According to r²SCAN, tetragonal Pt [I4/mmm] has an electronic density of states near the Fermi level (within about 0.4 eV) of 1.041 states/eV per atom.
At the mBEEF level, a S(O) center in hexagonal La5Si3O [P6_3/mcm] (1 in 4) shows an electronic density of states near the Fermi level (within about 0.4 eV) of 0.540 states/eV per atom.
According to r²SCAN, CaPt3B [P-31m] has an electronic density of states near the Fermi level (within about 0.4 eV) of 0.282 states/eV per atom.
According to r2SCAN+SOC, a neutral V(Pt) center (site 2 of 2) in orthorhombic Ru-Pt compound Ru5Pt3 [Cmm2] (32-atom cell) has an electronic density of states near the Fermi level (within about 0.4 eV) of 1.120 states/eV per atom.